Calculations on the gas-phase reaction GaPhCl2 → GaCl2 + Ph with PBE0-D3(BJ) (remark: not checked against measurements) yield a bond dissociation energy at 298 K (as an enthalpy) of 346.8 kJ mol⁻¹ and a reaction entropy at a temperature of 298 K and a pressure of 1 bar of 186 J/(mol K). With ωB97M(2)//PBE0-D3(BJ), we obtain for the gas-phase reaction Ru(EtCp)Me(CO)2 → Ru(EtCp)(CO)2 + Me (remark: not checked against measurements) a bond dissociation energy at 298 K (as an enthalpy) of 246.9 kJ mol⁻¹.